Calculated properties

Task: estimate the r²SCAN result for the sigma-17 [001] symmetric tilt boundary on (530) in face-centred cubic Al.
Answer: minimum Al-Al distance 2.56 Å